First-principles data

| compound | system | method | remark | initial-state Zn 1s core-level binding energy shift relative to the Zn average in the defect-free film [eV] | Zn 1s binding energy shift in the initial-state approximation, relative to the same atom without the defect [eV] |
|---|---|---|---|---|---|
| amorphous Ga-Zn mixed oxide with a molar Ga-to-Zn ratio of 1:5 | Zn atom (bonded to 4 O; to 5 O without the defect; 2.02 Å from the defect) at an O vacancy (charge +2; the missing O was bonded to 4 Zn; nearest metals Zn at 1.9 Å, Zn at 2.0 Å, Zn at 2.3 Å, Zn at 2.4 Å and Ga at 2.9 Å) | r²SCAN | not checked against measurements; a learned potential made the glass; without the cell's charged background, about 0.2 eV higher per unit of positive charge; with the core hole its sign may differ | 0.14 | 0.33 |
| amorphous-phase InGaZnO₄ | Zn atom (bonded to 4 O; 3.91 Å from the defect) at interstitial H (charge -1; as H on metal; nearest metals In at 1.8 Å, In at 2.2 Å, Zn at 2.4 Å, Ga at 3.1 Å and Ga at 3.3 Å) | r²SCAN | not checked against measurements; a learned potential made the glass; usually not the lowest form at this charge; includes a lasting rearrangement of the glass; without the cell's charged background, about 0.2 eV higher per unit of positive charge; with the core hole its sign may differ | -0.15 | 0.01 |